Computed values

formula  space group  method  remark  result
CrMo5Ge2  P-4m2  SevenNet-l3i5 (machine-learned potential)  -  isotropic shear modulus μ (Hill approximation) 63.59 GPa; E<sub>VRH</sub> 173.1 GPa; maximum phonon frequency at Γ (simulation cell) 287.5 cm^-1; E<sub>mix</sub> (ref. Cr<sub>3</sub>Ge and Mo<sub>3</sub>Ge, both Pm-3n) 42.46 meV/atom; ν (Hill average) 0.361; longitudinal wave speed c<sub>L</sub> in a polycrystal 5.556 km/s
Ti<sub>4</sub>CO<sub>5</sub>  C2/m  MACE-MPA-0 (machine-learned potential)  -  isotropic shear modulus μ (Hill approximation) 76.83 GPa; E<sub>VRH</sub> 195.9 GPa; ν (Hill average) 0.275; longitudinal wave speed c<sub>L</sub> in a polycrystal 7.612 km/s; S-wave velocity of the polycrystalline material 4.241 km/s; elastic-constant Debye temperature T<sub>D</sub> 631.8 K
zircon ScVO<sub>4</sub>  -  PET-MAD-S 1.6 (machine-learned potential)  -  isotropic shear modulus μ (Hill approximation) 51.80 GPa; E<sub>VRH</sub> 139.8 GPa; elastic constant C<sub>11</sub> 260.9 GPa; elastic constant C<sub>12</sub> 80.68 GPa; elastic constant C<sub>13</sub> 100.3 GPa; elastic constant C<sub>33</sub> 313.4 GPa
Rb2Na2Cu2SbP  Pm  MACE-MPA-0 (machine-learned potential)  doubtful  isotropic shear modulus μ (Hill approximation) 10.65 GPa; E<sub>VRH</sub> 28.09 GPa; maximum phonon frequency at Γ (simulation cell) 332.9 cm^-1; ν (Hill average) 0.318; longitudinal wave speed c<sub>L</sub> in a polycrystal 3.233 km/s; S-wave velocity of the polycrystalline material 1.669 km/s
KNa<sub>2</sub>LaI<sub>6</sub>  R3  DFT-PBEsol  -  isotropic shear modulus μ (Hill approximation) 3.71 GPa; E<sub>VRH</sub> 10.12 GPa; elastic constant C<sub>11</sub> 16.88 GPa; elastic constant C<sub>12</sub> 10.73 GPa; elastic constant C<sub>13</sub> 9.68 GPa; elastic constant C<sub>33</sub> 16.62 GPa
W2MoSe2S2Te2  Cm  PET-OMAD-S+D3(BJ) (machine-learned potential)  -  isotropic shear modulus μ (Hill approximation) 45.59 GPa; E<sub>VRH</sub> 113.5 GPa; maximum phonon frequency at Γ (simulation cell) 401.9 cm^-1; E<sub>mix</sub> (ref. W<sub>2</sub>MoS<sub>4</sub>Te<sub>2</sub> and W<sub>2</sub>MoSe<sub>4</sub>Te<sub>2</sub>, both Cm) 8.569 meV/atom; ν (Hill average) 0.245
WIrCo<sub>2</sub>  Cmcm  MACE-MPA-0 (machine-learned potential)  -  isotropic shear modulus μ (Hill approximation) 160.3 GPa; E<sub>VRH</sub> 410.0 GPa; ν (Hill average) 0.279; longitudinal wave speed c<sub>L</sub> in a polycrystal 5.696 km/s; S-wave velocity of the polycrystalline material 3.153 km/s; elastic-constant Debye temperature T<sub>D</sub> 448.0 K
ScCuSe<sub>2</sub>  P3m1  MACE-MPA-0 (machine-learned potential)  -  isotropic shear modulus μ (Hill approximation) 27.65 GPa; E<sub>VRH</sub> 72.83 GPa; elastic constant C<sub>11</sub> 110.1 GPa; elastic constant C<sub>12</sub> 51.80 GPa; elastic constant C<sub>13</sub> 39.38 GPa; elastic constant C<sub>33</sub> 115.8 GPa